At the DD-r2SCANH with spin-orbit coupling level, tetragonal CuCaSeF (P4/nmm) shows an excess of the least direct gap over the band gap by DD-r2SCANH of 0.00 eV.

At the DD-r2SCANH with spin-orbit coupling level, triclinic Ca<sub>2</sub>Bi<sub>10</sub>O<sub>17</sub> (calcium bismuth oxide) (P1) shows an excess of the least direct gap over the band gap by DD-r2SCANH of 0.05 eV.

At the DD-r2SCANH with spin-orbit coupling level, triclinic ZnCu<sub>2</sub>SiTeS<sub>3</sub> (P1) shows an excess of the least direct gap over the band gap by DD-r2SCANH of 0.00 eV.

According to DD-r2SCANH with spin-orbit coupling, rhombohedral Ca<sub>3</sub>SnN<sub>3</sub> (calcium tin nitride) (R-3) has an excess of the least direct gap over the band gap by DD-r2SCANH of 0.39 eV.